Calculated properties

At the AM05 level, InMg (P4/mmm) ((110) plane strained biaxially by +2%, remaining dimensions unchanged) (remark: without LO-TO splitting) shows a top optical phonon of 196 cm⁻¹.
At the MEAM (force field) level, Mn2Fe3 (C2/m) (remark: without LO-TO splitting) shows a top optical phonon of 263 cm⁻¹.
At the DFT (PBE) level, Sn3Co2Fe (Cmmm) (remark: doubtful; without LO-TO splitting) shows a top optical phonon of 251 cm⁻¹.
According to DFT (PBE), YLuO3 (P3m1) (using the LaYO3 cell parameters) (remark: without LO-TO splitting) has a top optical phonon of 462 cm⁻¹.
According to SevenNet-l3i5 (machine-learned potential), MoW2N3 (P-6m2) (remark: without LO-TO splitting) has a top optical phonon of 580 cm⁻¹.
According to DFT (PBEsol), magnesium germanium nitride (P3m1) (ε_biax = +1% in the (0001) plane) (remark: without LO-TO splitting) has a top optical phonon of 806 cm⁻¹.
According to DFT-LDA, chalcopyrite silver aluminium selenide (remark: without LO-TO splitting) has a top optical phonon of 365 cm⁻¹.
At the DFT (PBEsol) level, IrLaSi3 (I4mm) (ε_biax = -0.75% in the (110) plane) (remark: without LO-TO splitting) shows a top optical phonon of 392 cm⁻¹.
At the SevenNet-0 (machine-learned potential) level, TiPbO2Se (Pmm2) (remark: without LO-TO splitting) shows a top optical phonon of 813 cm⁻¹.
According to PET-MAD-S 1.6 (machine-learned potential), WAs (I41md) (remark: without LO-TO splitting) has a top optical phonon of 279 cm⁻¹.
According to DFT (PBEsol), AgLi3 (Fm-3m) (remark: without LO-TO splitting) has a top optical phonon of 363 cm⁻¹.
At the DFT (PBEsol) level, PbGe (F-43m) (remark: without LO-TO splitting) shows a top optical phonon of 181 cm⁻¹.